Simulation summary

When cubic CoPt6Cu in Fm-3m, cubic is calculated with DFT-r2SCAN, the optical dielectric constant (real part, 633 nm) is -19 and the Im(ε) at 633 nm is 23.